First-principles data

With r2SCAN, we obtain for Gd3 P4 Pd7 [#12] (remark: the crystal is unstable) an energy to give off solid Gd of 2.74 eV per atom.